DFT results

1. Mg5ZnS6 [C2/m], -2% uniaxial strain along [100]: r2SCAN strain energy 3.146 meV atom⁻¹, uniaxial stress (tension positive) -2.923 GPa
2. V₂NiO₆ [#2], +1% [001] uniaxial strain: PET-OMat-S (machine-learned potential) strain energy 0.488 meV atom⁻¹, uniaxial stress (tension positive) 1.364 GPa
3. w-BN, (101̄0)-plane biaxial strain: +1.5%: PBEsol strain energy 8.194 meV atom⁻¹, direction-averaged in-plane stress σip (positive for tension) 14.61 GPa
4. ZrHfTi2O8 [P-1], +2% biaxial strain in the (001) plane: CHGNet 0.3.0 (machine-learned potential) strain energy 8.347 meV atom⁻¹, direction-averaged in-plane stress σip (positive for tension) 5.627 GPa
5. Sb2WO6 [Aea2], +4.5% biaxial strain in the (010) plane: MACE-MPA-0 (machine-learned potential) (remark: doubtful: it relaxed to a cell whose proportions differ from the given one's by over 8%) strain energy 14.10 meV atom⁻¹, direction-averaged in-plane stress σip (positive for tension) 0.226 GPa
6. KRbCl₂ [#123], +0.5% [100] uniaxial strain: PBE strain energy 0.048 meV atom⁻¹, uniaxial stress (tension positive) 0.088 GPa
7. β-GaS, (0001)-plane biaxial strain: +3%: PBE+D3(BJ) strain energy 14.51 meV atom⁻¹, direction-averaged in-plane stress σip (positive for tension) 3.572 GPa
8. AlBiO₃ [#160], ε = +1.5% along [112̄0], all other strain components zero: PET-OMat-S (machine-learned potential) strain energy 2.107 meV atom⁻¹, uniaxial stress (tension positive) 3.860 GPa